Computed values

When H_i defect in amorphous In-Ga oxide, cation ratio In:Ga = 2:1 (number of atoms: 180, sample index: 7) is calculated with DFT-HSE06 (remark: a learned potential made the glass; not checked against measurements; the RPA puts such levels lower in energy), the +1/-1 charge-state transition level measured downward from the CBM (each charge at its preferred site, non-hydride configurations excluded at -1) is -1.16 eV and the energy of the conduction band minimum relative to the (+1/-1) transition level, between each charge state's most favourable site is -1.05 eV.

When a defect pair of substitutional oxygen on the carbon site and substitutional arsenic on the silicon site in 4H-SiC (4H polytype, charge +2, spin 1/2, on the hexagonal site of C and the quasi-cubic site of Si, about Cs symmetry, nucleus: C with 3 Si at 1.89 to 1.90 Å and 1 As at 1.90 Å, 1.9 Å from the atom with the most spin) is calculated with DD-PBE0 on HSE06 geometries, the isotropic ¹³C hyperfine coupling constant is 8.46 MHz, the dipolar ¹³C hyperfine coupling constant T (A∥ = a_iso + 2T) is 8.72 MHz and the Voronoi atomic spin population ρ is 0.079 electrons.

We ran r²SCAN+rVV10 on a free-standing (001) slab of monoclinic (P21/c) Hf₀.₅Zr₀.₅O₂ with 6 cation layers (Hf/Zr alternating plane by plane, after adsorption of 1 NH₃ per side per 27 Å² cell) (remark: not checked against measurements; sensitive to the arrangement of H; the k-mesh can miss a band edge) and found that its IP (surface with the higher vacuum level) is 6.02 eV, its IP (surface with the lower vacuum level) is 5.86 eV, its χ (face with higher E_vac) is 2.21 eV, its electron affinity (EA) on the lower-vacuum-level side is 2.05 eV and its calculated band gap (counting any surface states) is 3.8 eV.

When an In atom (neighbours O at 2.09, 2.11, 2.18, 2.21 and 2.23 Å; nearest metal Ga at 2.88 Å; 2.44 Å from the defect) at an O vacancy (charge +1; the missing O was bonded to 3 In and 1 Ga; nearest metals In at 2.4 Å, In at 2.4 Å, In at 2.6 Å, Ga at 2.9 Å and Zn at 3.1 Å) in amorphous In-Ga-Zn oxide (In:Ga:Zn = 1:2:1) is calculated with DFT-r2SCAN (remark: a learned potential made the glass; it may ionize in a larger cell; this form is never the stable one in HSE06), the s-projected atomic spin population (PAW sphere) is 0.019 electrons, the on-site p spin magnetisation within the PAW radius is 0.006 electrons and the d contribution to the atomic spin moment inside the PAW sphere is 0.002 electrons.

When the first intermediate (INT1) in the aqueous reaction of NH₃ with Si(OH)₃-NHSiH₃ (silicon nitride cluster model, Si-N scission) (3 further explicit waters, etchant at 1 mol/L, associative path; at this point: adduct) is calculated with B3LYP-D4/C-PCM, the Si–N distance to the leaving group is 1.742 angstrom.

We ran LAK on r²SCAN geometries on a Ga atom (bonded to 5 O; 3.24 Å from the defect) at an O vacancy holding one H (charge -1; as H on metal; the missing O was bonded to 3 In and 1 Ga; nearest metals In at 2.0 Å, Ga at 2.1 Å, In at 2.2 Å, In at 2.4 Å and Ga at 3.2 Å) in In-Ga-O in the amorphous phase (In:Ga at. ratio 1:1) (remark: such values missed their lab check; a learned potential made the glass; it may ionize in a larger cell; metals trap two of the electrons, and in HSE06 such forms are almost never as stable as charge +1) and found that its ⁷¹Ga C_Q is -13.4 MHz.

When a C atom (in C5CrO5; bonded to O and Cr, and to 2 Ru of the surface) of reacted Cr(CO)6 (split into C5CrO5 (on Al and Ru) and CO (on Al and Ru)) on clean RuAl(110) (1.00 nm⁻² coverage) is calculated with RPBE ΔSCF on r²SCAN+rVV10 geometries (remark: not checked against measurements; other products may be lower), the C 1s CLS with the bare substrate's work function added, vs. gaseous Cr(CO)₆ (C site bonded to O and Cr) is -3.44 eV.

When scandium-doped wurtzite GaN (50% of cation sites) (cell and ions relaxed to zero stress, single Ga₂₄Sc₂₄N₄₈ SQS cell) is calculated with r²SCAN+rVV10 (remark: not checked against measurements), the static dielectric constant in the c-plane, strain-clamped is 11.09 and the static dielectric tensor component ε33 at fixed strain is 15.60.

When a (001)-oriented rock-salt MgO/BeO superlattice (stress-free P21 phase, 7 cation planes alternating with 1, pseudocubic frame with a ≤ b) is calculated with r²SCAN+rVV10 (remark: this method missed its lab check; functionals give different space groups), the soft-mode frequency along the a axis is 411 cm-1, the soft-mode frequency along the b axis is 407 cm-1, the soft-mode wavenumber along c is 269 cm-1, the ratio of the soft-mode dielectric strength to the ionic permittivity along a is 0.62, the fractional soft-mode contribution to ε_ion along b is 0.65 and the relative contribution of the soft mode to the lattice dielectric constant along c is 0.11.

When an O atom (bonded to 3 In and 1 Zn; 3.88 Å from the defect) at interstitial H (charge -1; as H on metal; nearest metals In at 1.9 Å, Zn at 1.9 Å, Zn at 2.4 Å, In at 2.5 Å and Ga at 3.2 Å) in amorphous In-Ga-Zn oxide (In:Ga:Zn = 5:1:6) is calculated with HSE06 on r²SCAN geometries (remark: such values missed their lab check; a learned potential made the glass; usually not the lowest form at this charge), the C_Q (e²qQ/h) of ¹⁷O is -1.77 MHz.

We ran B2GP-PLYP-D3(BJ)//ωB97X-D3(BJ) on the gas-phase ion-pair formation e⁻ + Hf(MeCp)2Me → Hf(MeCp)Me⁺ + MeCp⁻ + e⁻ (remark: not checked against measurements) and found that its 0 K thermochemical threshold energy is 9.11 eV.

When dissociative electron capture by gaseous GeFCl₃ to give GeFCl₂ + Cl⁻ is calculated with PBE0-D3(BJ)//ωB97X-D3(BJ) (remark: not checked against measurements), the 0 K thermochemical threshold energy is 0.27 eV.